Computed values

Task: estimate the r²SCAN result for Y3Rh2Ga3 in Cmcm.
Answer: L* (CIELAB colour) 77, CIELAB a* 2, CIELAB b* (+ yellow, − blue) 5 and colour coordinate C* (CIELAB) 6

Task: estimate the r2SCAN+rVV10 result for Bi1 Cs2 Te3 in Cmcm, No. 63.
Answer: Fermi-level density of states g(E_F) in the presence of SOC 0.13 per eV per atom

Task: estimate the r²SCAN result for V4Ir5Ga in P4/mmm.
Answer: DOS(E_F) 0.61 per eV per atom

Task: estimate the r2SCAN+U result for Mo(PO4)F in C2/m.
Answer: F 2p PDOS per atom integrated over occupied states 5.6 and VBM-referenced center of mass of the occupied F 2p partial DOS -4.87 eV